LaPdGa [P-6m2] / BEEF-vdW / energy of formation -0.83 eV/atom